Simulation summary

| compound | case | method | remark | E_seg relative to a substitutional site in bulk Ru (negative if bound) [eV] |
|---|---|---|---|---|
| Al atom at the [1-210]-axis symmetric tilt grain boundary on the (20-21) plane of hcp Ru | solute swapped for a Ru atom 1.2 Å from the plane of the boundary, one per 0.72 nm² of boundary area | r2SCAN | this method missed its lab check | -0.18 |